At the PET-OMat-S (machine-learned potential) level, Nb6MnIn [Pm-3, cubic] shows a shear modulus (Hill average) of 47.71 GPa, a Young's modulus (Hill average) of 131.5 GPa, an elastic constant C11 of 323.0 GPa, an elastic constant C12 of 107.8 GPa, an elastic constant C44 of 25.70 GPa and a Poisson's ratio (Hill average) of 0.378.
According to MACE-MPA-0 (machine-learned potential), HgCu7 [Fm-3m, cubic] has a shear modulus (Hill average) of 42.48 GPa, a Young's modulus (Hill average) of 113.9 GPa, an elastic constant C11 of 147.0 GPa, an elastic constant C12 of 105.4 GPa, an elastic constant C44 of 68.30 GPa and a Poisson's ratio (Hill average) of 0.341.
At the MACE-MPA-0 (machine-learned potential) level, PtCo3Pd [Imm2] shows a shear modulus (Hill average) of 92.93 GPa, a Young's modulus (Hill average) of 241.9 GPa, a Poisson's ratio (Hill average) of 0.302, a longitudinal speed of sound in a polycrystal of 5.183 km/s, a transverse speed of sound in a polycrystal of 2.763 km/s and an elastic Debye temperature of 390.3 K.
According to PET-OMat-S (machine-learned potential), YCoAl2 [Cmcm, orthorhombic] has a shear modulus (Hill average) of 42.82 GPa, a Young's modulus (Hill average) of 110.3 GPa, a Poisson's ratio (Hill average) of 0.288, a longitudinal speed of sound in a polycrystal of 5.512 km/s, a transverse speed of sound in a polycrystal of 3.010 km/s and an elastic Debye temperature of 383.3 K.
According to PET-OMat-S (machine-learned potential), Ni4BGe [P4/mmm, tetragonal] has a shear modulus (Hill average) of 43.41 GPa, a Young's modulus (Hill average) of 120.6 GPa, an elastic constant C11 of 217.8 GPa, an elastic constant C12 of 180.5 GPa, an elastic constant C13 of 149.0 GPa and an elastic constant C33 of 233.6 GPa.
At the PET-OMat-S+D3(BJ) (machine-learned potential) level, Na2PdBr6 [R-3, rhombohedral] shows a shear modulus (Hill average) of 9.18 GPa, a Young's modulus (Hill average) of 23.81 GPa, an elastic constant C11 of 36.63 GPa, an elastic constant C12 of 15.69 GPa, an elastic constant C13 of 13.14 GPa and an elastic constant C33 of 23.83 GPa.
According to rev-vdW-DF2, CdO [P3221] (on the lattice of HgO) (remark: doubtful: a control may not isolate what it is meant to, or may not be quite as described) has a shear modulus (Hill average) of 26.90 GPa, a Young's modulus (Hill average) of 69.81 GPa, an elastic constant C11 of 87.13 GPa, an elastic constant C12 of 34.18 GPa, an elastic constant C13 of 39.06 GPa and an elastic constant C33 of 127.8 GPa.
At the PET-OMat-S (machine-learned potential) level, MoCr2InB4 [Pmmm, orthorhombic] shows a shear modulus (Hill average) of 71.67 GPa, a Young's modulus (Hill average) of 190.4 GPa, a Poisson's ratio (Hill average) of 0.329, a longitudinal speed of sound in a polycrystal of 6.210 km/s, a transverse speed of sound in a polycrystal of 3.138 km/s and an elastic Debye temperature of 482.8 K.
According to Stillinger-Weber (force field), Zn3Hg2STe4 [R3m, rhombohedral] has a shear modulus (Hill average) of 17.23 GPa, a Young's modulus (Hill average) of 46.51 GPa, an elastic constant C11 of 71.33 GPa, an elastic constant C12 of 39.85 GPa, an elastic constant C13 of 39.40 GPa and an elastic constant C33 of 86.94 GPa.
According to SevenNet-l3i5 (machine-learned potential), La6FeCoSn2 [I4mm] (remark: doubtful) has a shear modulus (Hill average) of 12.01 GPa, a Young's modulus (Hill average) of 33.59 GPa, an elastic constant C11 of 70.86 GPa, an elastic constant C12 of 48.63 GPa, an elastic constant C13 of 45.97 GPa and an elastic constant C33 of 73.12 GPa.
According to PBEsol+D3, CuAsN2 [I-42d, tetragonal] has a shear modulus (Hill average) of 58.14 GPa, a Young's modulus (Hill average) of 155.8 GPa, an elastic constant C11 of 207.4 GPa, an elastic constant C12 of 153.1 GPa, an elastic constant C13 of 133.5 GPa and an elastic constant C33 of 208.9 GPa.
According to PET-OMAD-S (machine-learned potential), YTiNbIr2 [I-4m2, tetragonal] has a shear modulus (Hill average) of 44.70 GPa, a Young's modulus (Hill average) of 122.6 GPa, an elastic constant C11 of 212.9 GPa, an elastic constant C12 of 137.2 GPa, an elastic constant C13 of 119.6 GPa and an elastic constant C33 of 250.1 GPa.
According to rigid-ion Morse (force field), Sr2ZrTiO6 [P2_1/c, monoclinic] has a shear modulus (Hill average) of 77.66 GPa, a Young's modulus (Hill average) of 200.6 GPa, a Poisson's ratio (Hill average) of 0.291, a longitudinal speed of sound in a polycrystal of 7.117 km/s, a transverse speed of sound in a polycrystal of 3.862 km/s and an elastic Debye temperature of 544.4 K.
At the SevenNet-0 (machine-learned potential) level, Fe2Co7Ni3 [Cm, monoclinic] shows a shear modulus (Hill average) of 63.69 GPa, a Young's modulus (Hill average) of 168.9 GPa, a Poisson's ratio (Hill average) of 0.326, a longitudinal speed of sound in a polycrystal of 5.298 km/s, a transverse speed of sound in a polycrystal of 2.692 km/s and an elastic Debye temperature of 403.6 K.
At the DFT (r2SCAN) level, Ga2SbP [Pmc2_1, orthorhombic] (on the lattice of Ga2AsP) shows a shear modulus (Hill average) of 45.53 GPa, a Young's modulus (Hill average) of 120.3 GPa, a Poisson's ratio (Hill average) of 0.322, a longitudinal speed of sound in a polycrystal of 5.533 km/s and a transverse speed of sound in a polycrystal of 2.838 km/s.
According to SevenNet-0 (machine-learned potential), TiNbF6 [Fm-3m, cubic] has a shear modulus (Hill average) of 29.01 GPa, a Young's modulus (Hill average) of 79.19 GPa, an elastic constant C11 of 246.8 GPa, an elastic constant C12 of 22.83 GPa, an elastic constant C44 of 5.99 GPa and a Poisson's ratio (Hill average) of 0.365.
At the PET-MAD-S 1.6 (machine-learned potential) level, CdHg2S2Se [Cmc2_1, orthorhombic] shows a shear modulus (Hill average) of 14.10 GPa, a Young's modulus (Hill average) of 38.84 GPa, a Poisson's ratio (Hill average) of 0.377, a longitudinal speed of sound in a polycrystal of 3.257 km/s, a transverse speed of sound in a polycrystal of 1.448 km/s and an elastic Debye temperature of 162.1 K.
According to SevenNet-l3i5 (machine-learned potential), TiFe5Co3 [Imm2, orthorhombic] has a shear modulus (Hill average) of 76.90 GPa, a Young's modulus (Hill average) of 205.8 GPa, a Poisson's ratio (Hill average) of 0.338, a longitudinal speed of sound in a polycrystal of 6.290 km/s, a transverse speed of sound in a polycrystal of 3.113 km/s and an elastic Debye temperature of 458.0 K.
At the MACE-MPA-0 (machine-learned potential) level, FeGaSn [Pmmm, orthorhombic] (remark: not the ground state) shows a shear modulus (Hill average) of 45.22 GPa, a Young's modulus (Hill average) of 113.6 GPa, a Poisson's ratio (Hill average) of 0.256, a longitudinal speed of sound in a polycrystal of 4.248 km/s, a transverse speed of sound in a polycrystal of 2.432 km/s and an elastic Debye temperature of 308.8 K.
At the SevenNet-l3i5 (machine-learned potential) level, RuCu4Au4 [I4/mmm, tetragonal] (remark: doubtful: it relaxed to a cell whose proportions differ from the given one's by over 8%) shows a shear modulus (Hill average) of 22.93 GPa, a Young's modulus (Hill average) of 65.22 GPa, an elastic constant C11 of 176.8 GPa, an elastic constant C12 of 127.5 GPa, an elastic constant C13 of 129.8 GPa and an elastic constant C33 of 143.5 GPa.
At the PET-OMat-S (machine-learned potential) level, Nb4Pb3 [I4/mmm, tetragonal] shows a shear modulus (Hill average) of 24.43 GPa, a Young's modulus (Hill average) of 65.47 GPa, an elastic constant C11 of 157.3 GPa, an elastic constant C12 of 103.2 GPa, an elastic constant C13 of 52.06 GPa and an elastic constant C33 of 49.95 GPa.
At the MACE-MPA-0 (machine-learned potential) level, SrZnSi [P-6m2, hexagonal] shows a shear modulus (Hill average) of 33.11 GPa, a Young's modulus (Hill average) of 79.70 GPa, an elastic constant C11 of 106.2 GPa, an elastic constant C12 of 23.41 GPa, an elastic constant C13 of 18.42 GPa and an elastic constant C33 of 76.36 GPa.
According to PET-OMat-S+D3(BJ) (machine-learned potential), As2TeSeBr2 [Pm] has a shear modulus (Hill average) of 10.80 GPa, a Young's modulus (Hill average) of 27.89 GPa and a Poisson's ratio (Hill average) of 0.292.
At the DFT (r2SCAN) level, Mg3HgSe4 [Pmm2] shows a shear modulus (Hill average) of 16.70 GPa, a Young's modulus (Hill average) of 45.09 GPa, a Poisson's ratio (Hill average) of 0.350, a longitudinal speed of sound in a polycrystal of 3.995 km/s and a transverse speed of sound in a polycrystal of 1.919 km/s.